Compound; Symmetry; Theory; Result
Ga2 Hf1 Ru3; P3̄m1, No. 164; r²SCAN; "quadrupole coupling size (Ga) 0.366 MHz; highest NQR line (Ga) 0.183 MHz"
HfRuRhZn; Pmmm; r²SCAN; "quadrupole coupling size (Zn) 3.23 MHz; highest NQR line (Zn) 0.871 MHz"
Cr1 Mo2 Pd8; C2/m, No. 12; r²SCAN; "quadrupole coupling size (Cr) 3.77 MHz; highest NQR line (Cr) 2.16 MHz"
ZrTi2Co; Cmcm; r²SCAN; "quadrupole coupling size (Ti) 20.4 MHz; highest NQR line (Ti) 4.34 MHz; field gradient Vzz (Co) -1.90 ×10²¹ V/m²; field gradient's asymmetry (Co) 0.52; quadrupole coupling size (Co) 19.2 MHz; highest NQR line (Co) 4.01 MHz"
As4 In1 La2 Rh3; P4̄m2, No. 115; r²SCAN; "quadrupole coupling size (In) 62.5 MHz; highest NQR line (In) 10.4 MHz"
Ag2 Al7 La2 Sr1; R3̄m, No. 166; r²SCAN; "quadrupole coupling size (La) 3.92 MHz; highest NQR line (La) 0.840 MHz; field gradient Vzz (Ag) -4.90 ×10²¹ V/m²; field gradient's asymmetry (Ag) 0.00"
Cu1 Mg2 Pd4 Sb1; R3̄m, No. 166; r²SCAN; "quadrupole coupling size (Cu) 3.90 MHz; highest NQR line (Cu) 1.95 MHz"
Br6 Na1 Rb1 Te1; P312, No. 149; r2SCAN+rVV10; "quadrupole coupling size (Na) 0.453 MHz; highest NQR line (Na) 0.227 MHz; field gradient Vzz (Te) 0.27 ×10²¹ V/m²; field gradient's asymmetry (Te) 0.00; field gradient Vzz (Br) 38.9 ×10²¹ V/m²; field gradient's asymmetry (Br) 0.11"
CrNbSe4S; P21/m; r2SCAN+rVV10; "quadrupole coupling size (Nb) 20.3 MHz; highest NQR line (Nb) 3.36 MHz; field gradient Vzz (S) -2.44 ×10²¹ V/m²; field gradient's asymmetry (S) 0.77; quadrupole coupling size (S) 4.09 MHz; highest NQR line (S) 2.24 MHz"
Cu1 I1 Ni1 O6; P4₂nm, No. 102; r²SCAN; "quadrupole coupling size (Ni) 2.44 MHz; highest NQR line (Ni) 1.25 MHz; field gradient Vzz (I) -2.73 ×10²¹ V/m²; field gradient's asymmetry (I) 0.13; quadrupole coupling size (I) 45.4 MHz; highest NQR line (I) 13.6 MHz"
Ga1 Na1 P1; C2/m, No. 12; r²SCAN; "quadrupole coupling size (Ga) 24.1 MHz; highest NQR line (Ga) 13.2 MHz; field gradient Vzz (P) 1.87 ×10²¹ V/m²; field gradient's asymmetry (P) 0.89"
In1 Li1 O3 Sr1; P2₁/m, No. 11; r²SCAN; "quadrupole coupling size (Sr) 37.6 MHz; highest NQR line (Sr) 6.27 MHz; field gradient Vzz (In) -6.61 ×10²¹ V/m²; field gradient's asymmetry (In) 0.89; quadrupole coupling size (In) 123 MHz; highest NQR line (In) 19.2 MHz"
Fe1 Ga2 Rh4 Zn1; P4/mmm, No. 123; r²SCAN; "quadrupole coupling size (Zn) 0.290 MHz; highest NQR line (Zn) 0.087 MHz"
NbNi2Pd; Pmmn; r²SCAN; "quadrupole coupling size (Ni) 5.93 MHz; highest NQR line (Ni) 2.97 MHz; field gradient Vzz (Pd) 11.0 ×10²¹ V/m²; field gradient's asymmetry (Pd) 0.20; quadrupole coupling size (Pd) 175 MHz; highest NQR line (Pd) 52.2 MHz"
ScHf2Ru3; P4/mmm; r²SCAN; "quadrupole coupling size (Hf) 78.0 MHz; highest NQR line (Hf) 16.7 MHz"
Ge1 Se1 Ti1; P4/nmm, No. 129; r²SCAN; "quadrupole coupling size (Ge) 53.1 MHz; highest NQR line (Ge) 8.85 MHz; field gradient Vzz (Se) -2.55 ×10²¹ V/m²; field gradient's asymmetry (Se) 0.00"